First-principles data

Cs2PdSe2 (space group Immm) (in the unit cell of Cs2PdS2) was studied in mBEEF, where its computed bandgap energy equals 1.44 eV.